DFT results

tetragonal Zr<sub>8</sub>Ga<sub>3</sub>Si<sub>5</sub>Te<sub>8</sub> [P-4m2]; r2SCAN; shear modulus: 34 GPa; tensile modulus: 80 GPa
hexagonal Ru<sub>3</sub>W [P6<sub>3</sub>/mmc]; r2SCAN; shear modulus: 173 GPa; tensile modulus: 443 GPa
orthorhombic Cr<sub>2</sub>MnO<sub>5</sub> [Cmcm]; r2SCAN+rVV10; net magnetization: 0.00 μB/atom
triclinic Sn<sub>2</sub>CdHgLi<sub>4</sub>S<sub>8</sub> [P1]; HSE06; calculated smallest direct gap: 2.93 eV; calculated band gap with SOC: 2.92 eV
Zr12PdC8Sb8 [R-3m]; r2SCAN; shear modulus: 45 GPa; tensile modulus: 116 GPa
tetragonal PdSr<sub>2</sub>BaBO<sub>2</sub>N [P4/nmm], (001) surface; r2SCAN+rVV10; WF: 1.92 eV
cubic FeMoSi [F-43m]; r2SCAN; formation energy per atom: -0.22 eV atom⁻¹
Al6HfTcSi16O42(O2)3 [P1]; r2SCAN+rVV10 (remark: the magnetic order is undecided); net magnetization: 0.04 μB/atom